DFT results

vanadium(III) nitride (VN) (space group I4_1md), (110) slab, 7.5 Å thick film by WC -> ionization energy 3.23 eV
K3Cl2I (space group P-3m1), (11-20) slab, 11.4 Å thick film by r2SCAN meta-GGA -> ionization energy 5.46 eV